At the r²SCAN level, a Zn atom (with a share of the trapped electrons; neighbours O at 1.92 and 1.95 Å; nearest metal Zn at 2.48 Å; 1.55 Å from the defect) at an O vacancy (charge 0; the missing O was bonded to 4 Zn; nearest metals Zn at 1.5 Å, Zn at 1.5 Å, Zn at 1.9 Å, Zn at 2.4 Å and Zn at 3.4 Å) in gallium zinc oxide (amorphous, 1 Ga per 5 Zn) (remark: such values missed their lab check; a learned potential made the glass) shows a quadrupole coupling C_Q of ⁶⁷Zn of 45.9 MHz and a field-gradient asymmetry η of 0.20.
According to r²SCAN, a Zn atom (bonded to 3 O; to 4 O without the defect; 2.33 Å from the defect) at an O vacancy holding one H (charge -1; as H on metal; the missing O was bonded to 1 Ga and 2 Zn; nearest metals Ga at 1.7 Å, Zn at 2.0 Å, Zn at 2.3 Å, Zn at 2.8 Å and Ga at 3.6 Å) in amorphous Ga-Zn oxide (Ga:Zn = 1:1) (remark: such values missed their lab check; a learned potential made the glass; it may ionize in a larger cell; metals trap two of the electrons) has a quadrupole coupling C_Q of ⁶⁷Zn of 45.0 MHz and a field-gradient asymmetry η of 0.85.
At the LAK on r2SCAN geometries level, a Zn atom (bonded to 4 O at 1.91 to 2.15 Å) in gallium zinc oxide (amorphous, 1 Ga per 2 Zn) (pristine, quenched model 5) (remark: such values missed their lab check; a learned potential made the glass; the sign means little, as η is near 1) shows a quadrupole coupling C_Q of ⁶⁷Zn of 24.9 MHz.
According to HSE06 on r2SCAN geometries, a Zn atom (bonded to 4 O; 3.58 Å from the defect) at an O vacancy (charge 0; the missing O was bonded to 2 In and 1 Zn; nearest metals Zn at 1.6 Å, In at 1.7 Å, In at 1.8 Å, In at 3.3 Å and Zn at 3.6 Å) in indium zinc oxide (amorphous, 1 In per 2 Zn) (remark: such values missed their lab check; a learned potential made the glass) has a quadrupole coupling C_Q of ⁶⁷Zn of -18.9 MHz.